LiHgAsO4 (space group No. 62) | HSE06 | calculated min. direct gap 2.49 eV